DFT results

ωB97X-D3(BJ) predicts that the gas-phase ligand exchange Zr(N(CH$_3$)$_2$)4 + Si$_2$H$_6$ → ZrH(N(CH$_3$)$_2$)3 + CH$_3$N(CH$_3$)SiH$_2$SiH$_3$ has a length of the new zirconium–hydrogen bond in the first reaction product of 1.90 angstrom, a MBO(Zr–H) for the new bond in the first product of 0.96, a charge on Zr in the first product from Hirshfeld population analysis of 0.57 e, a newly formed Si–N bond distance in product 2 of 1.72 angstrom, a Mayer bond order of the new Si-N bond in the second product of 1.12 and a Hirshfeld charge of the reaction-site Si atom in the second product of 0.26 e.